When an isolated neutral Sr–I atom pair (lowest electronic state found, head-on collision, by centre-of-mass energy) is calculated with scalar-relativistic Hartree-Fock (remark: not checked against measurements), the distance of closest approach (at 1 eV) is 2.295 Å, the distance of closest approach (at 3 eV) is 2.185 Å, the distance of closest approach (at 10 eV) is 1.956 Å, the distance of closest approach (at 30 eV) is 1.653 Å, the distance of closest approach (at 100 eV) is 1.278 Å and the distance of closest approach (at 300 eV) is 0.970 Å.
We ran optB88-vdW//rev-vdW-DF2 on the surface step RuCl4* + Al* → RuCl3* + AlCl* on the (0001) face of ruthenium (remark: this method puts whole depositions too far uphill) and found that its reaction energy (each species adsorbed separately) is -0.23 eV.